Relaxed structures from a DFT study of Cd on Ga's site at the threading edge (a-type) dislocation in GaN (P63mc)

They can include metastable forms and reference structures, such as a clean host or a free molecule. Learned potentials proposed many of the starting structures, and made any amorphous part.

The defect in the dipole's cell (CdGa339N340, net moment 1 μB), relaxed in r2SCAN:
680
Lattice="27.1054 0 -0.0001 1.511 27.6512 -0.0001 0 0 10.3674" pbc="T T T"
Ga 7.865 4.755 -0.001
Ga 17.973 9.803 0.001
Ga 21.074 9.768 0.002
Ga 24.167 9.848 0.002
Ga 14.91 9.943 0.001
Ga 27.197 10.045 0.001
Ga 11.894 10.132 0
Ga 19.518 12.537 0.003
Ga 22.581 12.559 0.003
Ga 16.495 12.69 0.001
Ga 25.59 12.762 0.001
Ga 13.499 12.894 0
Ga 1.447 13.055 -0.001
Ga 10.526 13.124 -0.001
Ga 21.038 15.249 -0.001
Ga 18.051 15.416 0
Ga 24.02 15.461 0
Ga 15.074 15.658 0.002
Ga 26.986 15.761 0.002
Ga 12.078 15.863 0.002
Ga 2.898 15.972 0.002
Ga 9.046 16.015 0.002
Ga 5.97 16.056 0.001
Ga 16.716 18.403 0.005
Ga 25.344 18.464 0.006
Ga 13.694 18.604 0.002
Ga 1.277 18.681 0.003
Ga 10.621 18.747 0.002
Ga 4.38 18.796 0.002
Ga 7.507 18.816 0.001
Ga 9.115 21.543 -0.001
N 17.976 9.814 1.946
N 21.078 9.776 1.946
N 24.171 9.857 1.945
N 14.906 9.956 1.948
N 11.877 10.148 1.945
N 27.211 10.056 1.943
N 3.036 10.378 1.924
N 8.943 10.421 1.924
N 5.988 10.652 1.9
N 19.525 12.553 1.939
N 22.574 12.575 1.938
N 16.505 12.705 1.943
N 25.58 12.776 1.94
N 13.51 12.917 1.945
N 1.435 13.068 1.938
N 10.533 13.138 1.938
N 4.438 13.295 1.93
N 7.526 13.316 1.93
N 21.037 15.273 1.922
N 18.052 15.427 1.935
N 24.016 15.471 1.934
N 15.086 15.684 1.946
N 26.971 15.782 1.943
N 12.089 15.881 1.944
N 2.885 15.991 1.94
N 9.058 16.033 1.941
N 5.969 16.07 1.94
N 19.594 18.088 1.912
N 22.464 18.108 1.911
N 16.702 18.435 1.946
N 25.355 18.493 1.945
N 13.688 18.621 1.945
N 1.281 18.695 1.944
N 4.382 18.802 1.945
N 7.51 18.822 1.946
N 10.624 18.758 1.946
N 18.643 21.139 1.949
N 23.413 21.161 1.948
N 15.498 21.3 1.947
N 26.573 21.342 1.946
N 19.521 1.531 1.96
N 16.185 1.592 1.965
N 22.864 1.579 1.965
N 12.813 1.75 1.963
N 26.256 1.729 1.962
N 2.563 1.913 1.965
N 9.419 1.929 1.965
N 5.995 2.091 1.972
N 17.88 4.279 1.958
N 21.166 4.264 1.958
N 24.477 4.338 1.959
N 14.582 4.375 1.96
N 0.734 4.498 1.962
N 11.239 4.539 1.963
N 4.169 4.71 1.97
N 7.817 4.73 1.971
N 19.524 7.008 1.953
N 22.735 7.03 1.953
N 16.321 7.075 1.954
N 25.958 7.146 1.954
N 13.118 7.216 1.955
N 2.094 7.363 1.951
N 9.891 7.416 1.952
N 5.212 7.798 1.95
N 6.781 7.81 1.951
N 12.316 21.448 1.952
N 2.678 21.484 1.951
N 9.114 21.538 1.952
N 5.899 21.552 1.952
N 17.509 23.874 1.975
N 24.562 23.89 1.975
N 14.127 24.064 1.961
N 27.965 24.083 1.961
N 4.203 24.225 1.959
N 10.804 24.213 1.959
N 7.507 24.27 1.959
N 19.348 26.46 1.972
N 22.716 26.46 1.972
N 15.933 26.638 1.963
N 26.148 26.638 1.963
N 2.448 26.817 1.962
N 12.549 26.818 1.962
N 5.833 26.97 1.964
N 9.178 26.971 1.964
N 21.03 23.615 2.215
Ga 17.849 0.671 2.587
Ga 21.194 0.67 2.587
Ga 14.469 0.828 2.59
Ga 24.588 0.825 2.59
Ga 0.891 1.003 2.591
Ga 11.082 1.007 2.591
Ga 4.309 1.174 2.589
Ga 7.679 1.175 2.589
Ga 16.214 3.438 2.591
Ga 19.52 3.376 2.589
Ga 22.833 3.422 2.591
Ga 12.879 3.59 2.591
Ga 26.188 3.566 2.591
Ga 2.485 3.753 2.595
Ga 9.497 3.771 2.595
Ga 5.995 3.969 2.595
Ga 17.907 6.119 2.591
Ga 21.135 6.104 2.591
Ga 14.683 6.217 2.591
Ga 24.376 6.176 2.591
Ga 0.531 6.332 2.59
Ga 11.447 6.379 2.59
Ga 3.82 6.533 2.591
Ga 8.174 6.555 2.592
Ga 19.519 8.843 2.595
Ga 16.4 8.913 2.595
Ga 22.651 8.864 2.595
Ga 25.759 8.979 2.596
Ga 13.322 9.058 2.595
Ga 1.702 9.187 2.596
Ga 10.291 9.247 2.596
Ga 4.612 9.554 2.589
Ga 7.378 9.572 2.588
Ga 17.977 11.641 2.596
Ga 21.058 11.6 2.595
Ga 24.134 11.684 2.595
Ga 14.944 11.797 2.594
Ga 27.153 11.895 2.593
Ga 11.945 11.998 2.592
Ga 3.009 12.197 2.592
Ga 8.973 12.242 2.591
Ga 5.988 12.407 2.591
Ga 19.508 14.361 2.595
Ga 22.579 14.382 2.595
Ga 16.497 14.535 2.593
Ga 25.584 14.604 2.592
Ga 13.523 14.764 2.592
Ga 1.439 14.898 2.592
Ga 10.529 14.969 2.592
Ga 4.447 15.099 2.594
Ga 7.507 15.12 2.593
Ga 21.036 17.044 2.591
Ga 18.049 17.234 2.593
Ga 24.021 17.277 2.593
Ga 15.127 17.53 2.594
Ga 26.94 17.617 2.595
Ga 12.114 17.719 2.592
Ga 2.862 17.814 2.593
Ga 5.952 17.891 2.592
Ga 9.052 17.857 2.592
Ga 19.828 19.847 2.573
Ga 22.23 19.868 2.572
Ga 16.973 20.265 2.588
Ga 25.09 20.316 2.587
Ga 13.857 20.455 2.586
Ga 28.223 20.52 2.587
Ga 4.308 20.63 2.588
Ga 10.691 20.589 2.588
Ga 7.504 20.651 2.589
Ga 19.178 22.936 2.63
Ga 22.887 22.955 2.63
Ga 15.757 23.129 2.585
Ga 26.322 23.166 2.586
Ga 2.567 23.315 2.587
Ga 12.428 23.282 2.587
Ga 5.866 23.386 2.588
Ga 9.142 23.374 2.588
Ga 21.031 25.538 2.614
Ga 17.6 25.719 2.582
Ga 24.471 25.732 2.582
Ga 14.202 25.9 2.588
Ga 27.889 25.916 2.588
Ga 4.17 26.066 2.588
Ga 7.506 26.114 2.588
Ga 10.834 26.056 2.588
N 17.911 6.128 4.545
N 21.129 6.114 4.544
N 14.708 6.22 4.544
N 24.351 6.184 4.543
N 0.45 6.326 4.54
N 11.532 6.367 4.54
N 3.562 6.492 4.52
N 8.437 6.513 4.521
N 19.516 8.842 4.539
N 16.402 8.906 4.538
N 22.644 8.863 4.538
N 13.34 9.044 4.537
N 25.743 8.97 4.536
N 1.663 9.168 4.531
N 10.333 9.225 4.532
N 4.54 9.54 4.501
N 7.454 9.557 4.501
N 17.968 11.63 4.534
N 21.057 11.593 4.534
N 24.141 11.673 4.533
N 14.938 11.783 4.536
N 27.158 11.882 4.533
N 11.942 11.978 4.536
N 3.005 12.193 4.523
N 8.979 12.236 4.524
N 5.99 12.372 4.511
N 19.5 14.347 4.526
N 22.588 14.369 4.526
N 16.493 14.526 4.532
N 25.59 14.597 4.53
N 13.516 14.745 4.537
N 1.445 14.888 4.531
N 10.522 14.958 4.533
N 4.454 15.082 4.528
N 7.5 15.103 4.528
N 21.038 17.013 4.505
N 18.084 17.244 4.52
N 23.99 17.288 4.519
N 15.146 17.514 4.538
N 26.923 17.608 4.536
N 12.119 17.707 4.538
N 2.857 17.804 4.536
N 9.049 17.847 4.537
N 5.949 17.884 4.536
N 20.239 19.859 4.521
N 21.821 19.871 4.52
N 17.125 20.244 4.541
N 24.943 20.299 4.54
N 13.901 20.448 4.546
N 28.182 20.518 4.545
N 4.296 20.632 4.544
N 10.701 20.588 4.545
N 7.502 20.654 4.544
N 5.865 23.4 4.549
N 9.142 23.385 4.549
N 17.842 0.707 4.555
N 21.2 0.708 4.555
N 14.466 0.856 4.554
N 24.591 0.857 4.554
N 0.891 1.033 4.555
N 11.081 1.031 4.555
N 4.314 1.207 4.56
N 7.674 1.206 4.56
N 19.519 3.398 4.551
N 22.832 3.448 4.551
N 16.214 3.459 4.551
N 12.885 3.606 4.551
N 26.181 3.588 4.551
N 2.472 3.768 4.559
N 9.51 3.783 4.559
N 5.996 4.029 4.571
N 19.173 22.938 4.603
N 22.894 22.959 4.602
N 15.764 23.127 4.554
N 26.316 23.169 4.553
N 2.563 23.329 4.55
N 12.43 23.292 4.551
N 21.032 25.604 4.598
N 17.594 25.747 4.551
N 24.478 25.763 4.551
N 14.201 25.922 4.554
N 27.89 25.943 4.553
N 4.173 26.092 4.554
N 7.505 26.135 4.553
N 10.83 26.078 4.554
Ga 4.885 7.715 5.085
Ga 7.111 7.731 5.086
Ga 16.186 1.616 5.181
Ga 19.52 1.552 5.182
Ga 22.862 1.606 5.181
Ga 12.817 1.772 5.181
Ga 26.25 1.757 5.181
Ga 2.557 1.937 5.181
Ga 9.425 1.949 5.181
Ga 5.995 2.123 5.178
Ga 17.881 4.291 5.18
Ga 21.162 4.279 5.18
Ga 14.59 4.387 5.179
Ga 24.468 4.354 5.179
Ga 0.713 4.51 5.176
Ga 11.261 4.547 5.176
Ga 4.123 4.736 5.183
Ga 7.866 4.754 5.183
Ga 19.522 7.01 5.182
Ga 22.72 7.033 5.181
Ga 16.333 7.074 5.181
Ga 25.912 7.146 5.179
Ga 13.165 7.211 5.178
Ga 1.947 7.353 5.179
Ga 10.042 7.402 5.179
Ga 17.973 9.803 5.186
Ga 21.074 9.769 5.186
Ga 24.166 9.848 5.186
Ga 14.91 9.943 5.184
Ga 27.196 10.045 5.184
Ga 11.895 10.132 5.184
Ga 3.014 10.375 5.179
Ga 8.969 10.417 5.178
Ga 5.99 10.575 5.167
Ga 19.518 12.538 5.189
Ga 22.581 12.56 5.189
Ga 16.495 12.691 5.186
Ga 25.59 12.763 5.185
Ga 13.5 12.896 5.184
Ga 1.446 13.056 5.183
Ga 10.526 13.125 5.183
Ga 4.453 13.266 5.182
Ga 7.514 13.287 5.182
Ga 21.038 15.247 5.193
Ga 18.05 15.416 5.189
Ga 24.021 15.461 5.189
Ga 15.076 15.662 5.186
Ga 26.983 15.765 5.186
Ga 12.079 15.864 5.186
Ga 2.897 15.974 5.186
Ga 9.047 16.016 5.185
Ga 5.969 16.056 5.184
Ga 19.642 18.081 5.2
Ga 22.421 18.1 5.201
Ga 16.726 18.415 5.192
Ga 25.334 18.476 5.192
Ga 13.698 18.606 5.187
Ga 1.274 18.684 5.188
Ga 10.623 18.748 5.186
Ga 4.378 18.796 5.185
Ga 7.507 18.816 5.185
Ga 18.814 21.129 5.197
Ga 23.246 21.153 5.197
Ga 15.563 21.293 5.185
Ga 26.511 21.34 5.185
Ga 12.334 21.45 5.182
Ga 2.659 21.491 5.182
Ga 9.116 21.543 5.182
Ga 5.893 21.559 5.182
Ga 21.032 23.718 5.203
Ga 17.502 23.911 5.187
Ga 24.57 23.93 5.188
Ga 14.132 24.082 5.181
Ga 27.959 24.106 5.182
Ga 4.201 24.246 5.181
Ga 10.803 24.23 5.181
Ga 7.506 24.287 5.181
Ga 19.337 26.504 5.188
Ga 22.728 26.506 5.188
Ga 15.936 26.667 5.183
Ga 26.144 26.671 5.183
Ga 2.446 26.846 5.182
Ga 12.55 26.842 5.182
Ga 5.836 26.996 5.181
Ga 9.174 26.995 5.181
N 19.521 1.53 7.148
N 16.183 1.595 7.146
N 22.866 1.582 7.145
N 26.258 1.732 7.145
N 12.811 1.752 7.146
N 2.564 1.914 7.148
N 9.418 1.929 7.149
N 17.88 4.279 7.142
N 21.166 4.265 7.142
N 24.477 4.34 7.142
N 14.581 4.376 7.143
N 0.734 4.499 7.145
N 11.239 4.54 7.146
N 19.524 7.009 7.137
N 22.734 7.031 7.137
N 16.322 7.075 7.137
N 25.958 7.147 7.137
N 13.118 7.216 7.138
N 2.095 7.364 7.135
N 9.89 7.416 7.136
N 5.212 7.798 7.134
N 6.781 7.81 7.134
N 17.977 9.815 7.13
N 21.078 9.778 7.13
N 24.171 9.858 7.129
N 14.906 9.956 7.131
N 11.877 10.147 7.128
N 27.212 10.056 7.127
N 3.036 10.377 7.107
N 8.943 10.421 7.107
N 5.988 10.652 7.083
N 19.526 12.559 7.123
N 22.573 12.58 7.122
N 16.504 12.705 7.127
N 25.581 12.776 7.124
N 13.509 12.916 7.129
N 1.436 13.067 7.121
N 10.533 13.137 7.122
N 4.438 13.294 7.113
N 7.527 13.316 7.113
N 21.037 15.29 7.11
N 18.048 15.429 7.12
N 24.021 15.472 7.119
N 15.082 15.681 7.129
N 26.975 15.779 7.125
N 12.087 15.88 7.127
N 2.886 15.99 7.123
N 9.058 16.032 7.124
N 5.97 16.07 7.123
N 19.575 18.111 7.104
N 22.485 18.129 7.104
N 16.689 18.432 7.126
N 25.368 18.49 7.125
N 13.682 18.619 7.129
N 1.287 18.693 7.127
N 4.384 18.801 7.128
N 7.51 18.822 7.129
N 10.621 18.758 7.129
N 18.576 21.127 7.108
N 23.477 21.15 7.109
N 15.484 21.298 7.135
N 26.587 21.34 7.134
N 12.31 21.448 7.135
N 2.683 21.484 7.134
N 9.112 21.538 7.135
N 5.9 21.552 7.135
N 17.472 23.896 7.139
N 24.598 23.911 7.139
N 14.119 24.066 7.141
N 27.973 24.085 7.14
N 4.205 24.226 7.141
N 10.801 24.214 7.142
N 7.507 24.271 7.142
N 19.326 26.471 7.147
N 22.739 26.471 7.147
N 15.927 26.644 7.147
N 26.154 26.643 7.147
N 2.45 26.818 7.145
N 12.546 26.819 7.145
N 5.833 26.971 7.147
N 9.177 26.972 7.148
N 5.995 2.091 7.155
N 4.17 4.71 7.154
N 7.816 4.73 7.155
N 21.031 23.643 7.188
Ga 19.91 19.94 7.697
Ga 22.146 19.957 7.696
Ga 17.843 0.676 7.78
Ga 21.2 0.675 7.78
Ga 14.466 0.832 7.774
Ga 24.591 0.829 7.774
Ga 0.892 1.004 7.775
Ga 11.081 1.008 7.775
Ga 4.309 1.174 7.772
Ga 7.679 1.176 7.772
Ga 16.213 3.44 7.774
Ga 19.52 3.377 7.775
Ga 22.834 3.425 7.775
Ga 12.878 3.591 7.774
Ga 26.189 3.568 7.775
Ga 2.485 3.753 7.779
Ga 9.497 3.772 7.778
Ga 5.995 3.969 7.779
Ga 17.907 6.12 7.775
Ga 21.135 6.104 7.775
Ga 14.683 6.218 7.775
Ga 24.376 6.177 7.775
Ga 0.531 6.333 7.774
Ga 11.447 6.379 7.774
Ga 3.82 6.533 7.774
Ga 8.174 6.555 7.776
Ga 19.519 8.845 7.778
Ga 16.4 8.914 7.779
Ga 22.651 8.865 7.778
Ga 25.759 8.98 7.779
Ga 13.322 9.058 7.779
Ga 1.702 9.187 7.78
Ga 10.29 9.247 7.779
Ga 4.612 9.553 7.772
Ga 7.378 9.571 7.772
Ga 17.978 11.644 7.779
Ga 21.058 11.603 7.779
Ga 24.133 11.687 7.779
Ga 14.943 11.797 7.778
Ga 27.154 11.895 7.776
Ga 11.944 11.997 7.776
Ga 3.009 12.197 7.775
Ga 8.973 12.241 7.775
Ga 5.989 12.407 7.775
Ga 19.51 14.371 7.778
Ga 22.577 14.392 7.778
Ga 16.496 14.535 7.777
Ga 25.585 14.604 7.776
Ga 13.521 14.762 7.776
Ga 1.441 14.896 7.776
Ga 10.528 14.969 7.776
Ga 4.448 15.098 7.777
Ga 7.507 15.12 7.777
Ga 21.036 17.084 7.765
Ga 18.052 17.245 7.775
Ga 24.019 17.287 7.775
Ga 15.123 17.526 7.776
Ga 26.945 17.614 7.777
Ga 12.111 17.717 7.776
Ga 2.865 17.812 7.777
Ga 5.953 17.891 7.776
Ga 9.051 17.856 7.776
Ga 16.967 20.256 7.777
Ga 25.097 20.307 7.778
Ga 1.125 20.519 7.771
Ga 13.849 20.453 7.77
Ga 4.311 20.629 7.772
Ga 10.688 20.589 7.772
Ga 7.504 20.651 7.773
Ga 19.097 22.913 7.769
Ga 22.967 22.934 7.769
Ga 15.74 23.127 7.771
Ga 26.339 23.164 7.772
Ga 2.572 23.315 7.77
Ga 12.423 23.283 7.77
Ga 5.867 23.387 7.771
Ga 9.141 23.374 7.771
Ga 21.032 25.576 7.778
Ga 17.588 25.726 7.779
Ga 24.483 25.739 7.779
Ga 14.198 25.902 7.773
Ga 27.893 25.918 7.773
Ga 4.171 26.066 7.772
Ga 7.506 26.115 7.772
Ga 10.833 26.056 7.772
N 17.824 0.734 9.744
N 21.218 0.735 9.743
N 14.461 0.859 9.738
N 24.595 0.861 9.738
N 0.893 1.034 9.739
N 11.079 1.033 9.739
N 4.315 1.208 9.743
N 7.673 1.207 9.744
N 19.519 3.405 9.735
N 16.209 3.468 9.735
N 22.838 3.457 9.735
N 12.884 3.608 9.736
N 26.183 3.59 9.735
N 2.473 3.769 9.742
N 9.509 3.784 9.743
N 17.911 6.13 9.728
N 21.129 6.116 9.728
N 14.706 6.223 9.727
N 24.353 6.188 9.727
N 0.45 6.327 9.723
N 11.532 6.368 9.724
N 3.563 6.492 9.704
N 8.437 6.513 9.704
N 19.516 8.842 9.722
N 16.402 8.907 9.722
N 22.645 8.863 9.722
N 13.34 9.044 9.721
N 25.744 8.971 9.719
N 1.664 9.168 9.715
N 10.332 9.225 9.716
N 4.54 9.539 9.684
N 7.454 9.557 9.685
N 17.968 11.63 9.718
N 21.057 11.592 9.718
N 24.141 11.672 9.716
N 14.938 11.782 9.72
N 27.159 11.881 9.717
N 11.941 11.978 9.719
N 3.006 12.191 9.707
N 8.979 12.235 9.707
N 5.99 12.371 9.695
N 19.5 14.345 9.709
N 22.589 14.367 9.709
N 16.493 14.524 9.716
N 25.591 14.595 9.715
N 13.514 14.742 9.721
N 1.448 14.884 9.715
N 10.521 14.957 9.717
N 4.455 15.081 9.711
N 7.5 15.103 9.712
N 21.038 17.01 9.682
N 18.082 17.241 9.707
N 23.992 17.285 9.706
N 15.138 17.506 9.722
N 26.931 17.598 9.72
N 12.115 17.705 9.722
N 2.861 17.802 9.72
N 9.048 17.846 9.721
N 5.95 17.883 9.72
N 20.239 19.863 9.746
N 21.82 19.875 9.746
N 17.095 20.219 9.737
N 24.973 20.272 9.736
N 13.889 20.444 9.73
N 28.193 20.514 9.729
N 4.299 20.631 9.728
N 10.697 20.587 9.729
N 7.502 20.653 9.728
N 18.969 22.863 9.688
N 23.097 22.888 9.688
N 15.724 23.129 9.739
N 26.355 23.171 9.738
N 2.574 23.329 9.734
N 12.419 23.292 9.734
N 5.867 23.4 9.733
N 9.139 23.385 9.733
N 17.59 25.747 9.747
N 21.033 25.77 9.694
N 24.482 25.764 9.746
N 14.196 25.924 9.738
N 27.894 25.945 9.738
N 4.175 26.093 9.738
N 7.505 26.135 9.737
N 10.828 26.079 9.738
N 5.996 4.03 9.755
Ga 4.886 7.715 10.269
Ga 7.111 7.731 10.27
Cd 21.028 23.6 10.326
Ga 16.18 1.626 10.365
Ga 19.521 1.555 10.359
Ga 22.869 1.616 10.365
Ga 12.815 1.773 10.365
Ga 26.252 1.758 10.365
Ga 2.558 1.938 10.365
Ga 9.424 1.95 10.365
Ga 5.995 2.124 10.362
Ga 17.88 4.292 10.363
Ga 21.164 4.28 10.363
Ga 14.587 4.391 10.362
Ga 24.47 4.359 10.363
Ga 0.714 4.511 10.36
Ga 11.26 4.548 10.36
Ga 4.123 4.736 10.366
Ga 19.522 7.011 10.365
Ga 22.721 7.034 10.364
Ga 16.333 7.074 10.364
Ga 25.914 7.147 10.363
Ga 13.164 7.213 10.362
Ga 1.948 7.353 10.363
Ga 10.041 7.403 10.363
Ga 3.014 10.375 10.363
Ga 8.969 10.417 10.362
Ga 5.99 10.575 10.351
Ga 4.453 13.265 10.366
Ga 7.514 13.287 10.366
Ga 19.646 18.095 10.351
Ga 22.417 18.114 10.352
Ga 18.79 21.103 10.362
Ga 23.268 21.128 10.361
Ga 15.552 21.29 10.359
Ga 26.521 21.337 10.359
Ga 12.329 21.45 10.365
Ga 2.663 21.491 10.365
Ga 5.894 21.559 10.366
Ga 17.472 23.893 10.364
Ga 24.598 23.913 10.365
Ga 14.117 24.083 10.366
Ga 27.973 24.107 10.366
Ga 4.206 24.247 10.365
Ga 10.799 24.231 10.365
Ga 7.506 24.287 10.365
Ga 19.356 26.515 10.358
Ga 22.709 26.517 10.358
Ga 15.937 26.668 10.365
Ga 26.144 26.672 10.365
Ga 2.447 26.848 10.365
Ga 12.549 26.844 10.365
Ga 5.836 26.997 10.364
Ga 9.174 26.995 10.364
